- Ti<sub>3</sub>ReNi<sub>2</sub> in P4/mmm, uniaxial strain ε = +3% along [100]: DFT-r2SCAN frequency of the lowest Γ-point optical mode (negative values denote imaginary frequencies) 95.72 cm^-1
- NbTiMo<sub>2</sub> in Imm2: DFT-HSE06 ΔE<sub>f</sub> -0.12 eV/atom
- AgCuZn<sub>2</sub> in Pmmn: vdW-DF2 volume per atom 16.8 Å3/atom
- Ga<sub>7</sub>P<sub>3</sub>As<sub>2</sub>Sb<sub>2</sub> in R3m, shear strain of +3.6% between the [11-20] and [0001] directions: DFT-HSE06 calculated minimum direct energy gap 0.308 eV, energy difference ΔE with respect to the unstrained lattice 3.857 meV per atom, σ<sub>shear</sub> 1.463 GPa
- TiCuAl<sub>2</sub> in Fm-3m: PET-OMat-S (machine-learned potential) ΔE<sub>f</sub> -0.14 eV/atom
- Mn<sub>3</sub>HgTe<sub>4</sub> in P1: DFT-PBEsol G<sub>Hill</sub> 10.49 GPa, Young's modulus (Voigt–Reuss–Hill average) 29.01 GPa, highest spin moment of any atom 4.185 μ_B, ν<sub>VRH</sub> 0.384, polycrystalline P-wave velocity 3.038 km s⁻¹, polycrystalline shear wave velocity 1.320 km s⁻¹
- TaW<sub>2</sub>Si<sub>6</sub> in C222: DFT-HSE06 (remark: doubtful: it includes the strain energy of another functional's geometry) ΔE<sub>f</sub> -0.37 eV/atom
- NbMo<sub>5</sub> in Cmmm: optB88-vdW calculated band gap 0.00 eV
- Pd<sub>3</sub>Zn in Pm-3m: DFT-PBEsol volume per atom 14.2 Å3/atom
- FrScO<sub>2</sub> in I-42d: TASK harmonic average of the effective mass of holes over crystal directions 1.770 mₑ
- In<sub>3</sub>BNP<sub>3</sub> in Cm: DFT-HSE06 ΔE<sub>f</sub> 0.04 eV/atom
- Rb<sub>5</sub>NaO<sub>2</sub>Te in P4/mmm: TM average electron effective mass 0.36 mₑ